Calculated properties

β-iron disilicide
functional: DFT-HSE06
lattice thermal conductivity along the most conductive direction at 300 K from the Boltzmann transport equation with HSE06: 29.84 W/(m K)

CaSr5O6 (C2/m, No. 12)
functional: DFT-HSE06
lattice thermal conductivity along the most conductive direction at 300 K from the Boltzmann transport equation with HSE06: 6.51 W/(m K)

rutile-type silicon(IV) oxide
functional: DFT-HSE06
lattice thermal conductivity along the most conductive direction at 300 K from the Boltzmann transport equation with HSE06: 125.69 W/(m K)

BiNa5O5 (C2/m, No. 12), temperature: 300
functional: DFT-HSE06
lattice thermal conductivity along the most conductive direction at 300 K from the Boltzmann transport equation with HSE06: 6.08 W/(m K)
average lattice thermal conductivity without isotope scattering at 300 K from the Boltzmann transport equation using HSE06: 4.41 W/(m K)
fraction of the scattering of heat-carrying phonons arising from four-phonon (4ph) processes in an HSE06 Boltzmann transport calculation at 300 K: 10.3 %
phonon mean-free-path at a normalised accumulated thermal conductivity of 0.5 at 300 K (Peierls–Boltzmann equation, HSE06): 24.2 nm
a-axis lattice thermal conductivity at 300 K (BTE, HSE06): 4.00 W/(m K)
b-axis lattice thermal conductivity at 300 K (HSE06, phonon BTE): 6.08 W/(m K)

Be2MgSe3 (Cc, No. 9)
functional: DFT-HSE06
lattice thermal conductivity along the most conductive direction at 300 K from the Boltzmann transport equation with HSE06: 20.34 W/(m K)
ΔκL/κL from natural to isotopically pure composition (HSE06, 300 K): 10.9 %

InSbTe3 (R3m, No. 160), temperature: 300
functional: HSE06+D3
remark: without scattering by electrons
lattice thermal conductivity along the most conductive direction at 300 K from the Boltzmann transport equation with HSE06: 1.34 W/(m K)
average lattice thermal conductivity without isotope scattering at 300 K from the Boltzmann transport equation using HSE06: 1.07 W/(m K)
a-axis lattice thermal conductivity at 300 K (BTE, HSE06): 1.34 W/(m K)
b-axis lattice thermal conductivity at 300 K (HSE06, phonon BTE): 1.34 W/(m K)
component of the lattice thermal conductivity tensor along c at 300 K (DFT-HSE06, BTE): 0.53 W/(m K)

C3A (I4/mmm, No. 139)
functional: DFT-HSE06
lattice thermal conductivity along the most conductive direction at 300 K from the Boltzmann transport equation with HSE06: 8.04 W/(m K)

orthorhombic magnesium silicon nitride (Pna21, No. 33), temperature: 300, grain: 1000
functional: DFT-HSE06
lattice thermal conductivity along the most conductive direction at 300 K from the Boltzmann transport equation with HSE06: 61.17 W/(m K)
average lattice thermal conductivity without isotope scattering at 300 K from the Boltzmann transport equation using HSE06: 61.25 W/(m K)
fraction of the scattering of heat-carrying phonons arising from four-phonon (4ph) processes in an HSE06 Boltzmann transport calculation at 300 K: 2.1 %
phonon mean-free-path at a normalised accumulated thermal conductivity of 0.5 at 300 K (Peierls–Boltzmann equation, HSE06): 216.2 nm
a-axis lattice thermal conductivity at 300 K (BTE, HSE06): 53.63 W/(m K)
b-axis lattice thermal conductivity at 300 K (HSE06, phonon BTE): 61.17 W/(m K)
measured: thermal conductivity = 23 W/(m K) (ceramic, 300 K)

ZrAg2Te3 (C2/m, No. 12)
functional: DFT-HSE06
lattice thermal conductivity along the most conductive direction at 300 K from the Boltzmann transport equation with HSE06: 1.14 W/(m K)
ΔκL/κL from natural to isotopically pure composition (HSE06, 300 K): 0.3 %

IrMnO4 (I41md, No. 109), temperature: 300
functional: DFT-HSE06
remark: without scattering by spins
lattice thermal conductivity along the most conductive direction at 300 K from the Boltzmann transport equation with HSE06: 62.34 W/(m K)
average lattice thermal conductivity without isotope scattering at 300 K from the Boltzmann transport equation using HSE06: 54.74 W/(m K)
a-axis lattice thermal conductivity at 300 K (BTE, HSE06): 50.39 W/(m K)
b-axis lattice thermal conductivity at 300 K (HSE06, phonon BTE): 50.39 W/(m K)
component of the lattice thermal conductivity tensor along c at 300 K (DFT-HSE06, BTE): 62.34 W/(m K)

ZrSi2O6 (C2/c, No. 15)
functional: DFT-HSE06
lattice thermal conductivity along the most conductive direction at 300 K from the Boltzmann transport equation with HSE06: 12.92 W/(m K)

AlInSb2 (P-4m2, No. 115)
functional: DFT-HSE06
lattice thermal conductivity along the most conductive direction at 300 K from the Boltzmann transport equation with HSE06: 19.61 W/(m K)

rhombohedral cadmium metatitanate
functional: DFT-HSE06
lattice thermal conductivity along the most conductive direction at 300 K from the Boltzmann transport equation with HSE06: 5.91 W/(m K)

TiAlLiO4 (Imma, No. 74), temperature: 300
functional: DFT-HSE06
lattice thermal conductivity along the most conductive direction at 300 K from the Boltzmann transport equation with HSE06: 9.42 W/(m K)
average lattice thermal conductivity without isotope scattering at 300 K from the Boltzmann transport equation using HSE06: 6.21 W/(m K)
fraction of the scattering of heat-carrying phonons arising from four-phonon (4ph) processes in an HSE06 Boltzmann transport calculation at 300 K: 19.1 %
phonon mean-free-path at a normalised accumulated thermal conductivity of 0.5 at 300 K (Peierls–Boltzmann equation, HSE06): 8.1 nm
a-axis lattice thermal conductivity at 300 K (BTE, HSE06): 4.86 W/(m K)
b-axis lattice thermal conductivity at 300 K (HSE06, phonon BTE): 9.42 W/(m K)

cubic aluminium antimonide, temperature: 300
functional: DFT-HSE06
lattice thermal conductivity along the most conductive direction at 300 K from the Boltzmann transport equation with HSE06: 60.57 W/(m K)
average lattice thermal conductivity without isotope scattering at 300 K from the Boltzmann transport equation using HSE06: 63.84 W/(m K)
fraction of the scattering of heat-carrying phonons arising from four-phonon (4ph) processes in an HSE06 Boltzmann transport calculation at 300 K: 22.9 %
phonon mean-free-path at a normalised accumulated thermal conductivity of 0.5 at 300 K (Peierls–Boltzmann equation, HSE06): 339.4 nm
a-axis lattice thermal conductivity at 300 K (BTE, HSE06): 60.57 W/(m K)
b-axis lattice thermal conductivity at 300 K (HSE06, phonon BTE): 60.57 W/(m K)
measured: thermal conductivity = 60 W/(m K) (sphalerite, 300 K)

Ca3AlAs3 (Pnma)
functional: DFT-HSE06
lattice thermal conductivity along the most conductive direction at 300 K from the Boltzmann transport equation with HSE06: 3.49 W/(m K)